DFT results

Formula	Theory	Remark	E_a from the adsorbed reactant [eV]
elementary step CHNHC* → CHNC* + H* at the Co/Si-terminated (110) surface of CoSi2	r²SCAN+rVV10//rev-vdW-DF2	the same calculation in rev-vdW-DF2 missed its lab check	0.70